First-principles data

Ti2FeSi2 (20-1) surface (space group C2/m), Ti-terminated, with Si, Ti and Si beneath
functional: r2SCAN meta-GGA
surface energy γ: 1.68 J/m^2

Zn5SeS4 (001) surface (space group I-4m2), terminated by half a layer of Zn, with S, Zn, S, Zn and Se beneath
functional: r2SCAN meta-GGA
surface energy γ: 0.77 J/m^2

LaOs4B4 (001) surface (space group P4_2/n), Os2B2-terminated, with La beneath
functional: r2SCAN meta-GGA
surface energy γ: 2.96 J/m^2

AgSiTeO6 (001) surface (space group C2/c), terminated by half a layer of Ag, with 3 O beneath
functional: r2SCAN meta-GGA
surface energy γ: 0.79 J/m^2

Pt3Ge (space group I4/mcm), (101) surface, ending in Pt over PtGe
functional: r2SCAN meta-GGA
surface energy γ: 1.33 J/m^2

C14 Laves phase NbFe2 (10-10) surface (space group P6_3/mmc), Nb2Fe-terminated, with 2 Fe beneath
functional: r2SCAN meta-GGA
surface energy γ: 2.64 J/m^2

HgCd3Te4 (102) surface (space group I-42m), HgCd3Te4-terminated, with HgCd3Te4 beneath
functional: r²SCAN+rVV10
surface energy γ: 0.34 J/m^2

Ag2NiRhO4 (11-1) surface (space group P2/m), terminated by 2 O, with Ag2NiRh beneath
functional: r2SCAN meta-GGA
surface energy γ: 0.98 J/m^2

ScRhSi (101) surface (space group Pnma), Sc2Si-terminated, with Rh beneath
functional: r2SCAN meta-GGA
surface energy γ: 1.65 J/m^2

Ag2MgGeS4 (space group I-4), (110) surface, ending in half a plane of AgMg over S
functional: r2SCAN meta-GGA
surface energy γ: 0.60 J/m^2

La2Bi (001) surface (space group I4/mmm), La-terminated, with Bi beneath
functional: r²SCAN+rVV10
surface energy γ: 0.77 J/m^2

UCoGa5 (001) surface (space group P4/mmm), terminated by half a layer of Co, with 2 Ga beneath
functional: r2SCAN meta-GGA
surface energy γ: 1.56 J/m^2

NiHg4 (211) surface (space group Im-3m), terminated by half a layer of Hg, with NiHg2 beneath
functional: r2SCAN meta-GGA
surface energy γ: 0.76 J/m^2

Mo2Ga2C (10-10) surface (space group P6_3/mmc), terminated by Ga (out of MoGa), with Mo (out of MoGa) and C beneath
functional: r2SCAN meta-GGA
surface energy γ: 1.59 J/m^2

CaCO3 (-111) surface (space group P-1), terminated by 2 O, with O beneath
functional: r2SCAN meta-GGA
surface energy γ: 0.45 J/m^2
experiment: CaCO3 (R-3c): surface energy = 0.23 J/m² (single crystal, solid-vapour)

ScSnTaO6 (110) surface (space group P4_2nm), terminated by 3 O, with Sc2Sn2Ta2O6 beneath
functional: r2SCAN meta-GGA
surface energy γ: 1.17 J/m^2

Ta3B4 (112) surface (space group Immm), B-terminated, with TaB beneath
functional: r2SCAN meta-GGA
surface energy γ: 2.75 J/m^2

Cu2SiSe3 (010) surface (space group Cc), CuSiSe2-terminated, with CuSe beneath
functional: r2SCAN meta-GGA
surface energy γ: 0.39 J/m^2

V2P4S13 (011) surface (space group P-1), terminated by 2 S, with 2 S and S beneath
functional: r²SCAN+rVV10
surface energy γ: 0.26 J/m^2

Ge3As2P (20-1) surface (space group C2/m), P-terminated, with 2 As beneath
functional: r²SCAN+rVV10
surface energy γ: 0.17 J/m^2

Y2Mo2C3 (31-1) surface (space group C2/m), Mo-terminated, with Y2C3 beneath
functional: r2SCAN meta-GGA
surface energy γ: 1.61 J/m^2

CuInS2 (space group Pna21), (010) surface, ending in S over CuIn
functional: r2SCAN meta-GGA
surface energy γ: 0.48 J/m^2

YbAg2 (space group I4/mmm), (101) surface, ending in Ag over Yb
functional: r2SCAN meta-GGA
surface energy γ: 1.11 J/m^2

SrIn3 (10-10) surface (space group P6_3/mmc), terminated by 2 In, with In beneath
functional: r2SCAN meta-GGA
surface energy γ: 0.63 J/m^2